WC gives TiW [Cmmm] (+1.6% equibiaxial strain in (010), other strain components zero) a theoretical electronic band gap of 0.0 eV. LAK gives La$_{2}$GeMoN$_{4}$ [P-6m2] a theoretical electronic band gap of 0.0 eV. HSE06 hybrid DFT predicts that tetragonal PbTiO$_{3}$ [P4mm] (lattice parameters set to BaTiO$_{3}$ values) has a theoretical electronic band gap of 3.1 eV. optB88-vdW predicts that NiPt [Pm-3m] (pressurized to 1.5 GPa) has a theoretical electronic band gap of 0.0 eV. As measured, Pt0.5Ni0.5 (alloy, disordered fcc, Fm-3m) at ambient pressure has a band gap of 0 eV (a metal, no gap).